Task: estimate the r²SCAN result for N replacing O near the interface of an amorphous HfO2 layer on amorphous In3GaZn2O8 (6.4 Å into the amorphous In3GaZn2O8 from interface 1, at a site bonded to 1 Ga + 2 In + 1 Zn) (remark: one site in one model; one charge is only metastable; the glass itself may hold the carrier; includes a wider rearrangement of the stack; the same calculation in HSE06 missed its lab check).
Answer: transition level above valence band of amorphous In3GaZn2O8 (+2/+1) 1.44 eV

Q: What does HSE give for missing O atom with S added, near the boundary of amorphous Al2O3 on amorphous In3GaZn2O8 (0.4 Å into the amorphous Al2O3 from interface 1) (remark: one site in one model; a metastable level; the passivant doesn't stay bonded at the defect; includes a wider rearrangement of the stack; its depth differs with its charge; this method missed its lab check)?
A: The transition level above valence band of amorphous In3GaZn2O8 (+6/+5) is 1.53 eV.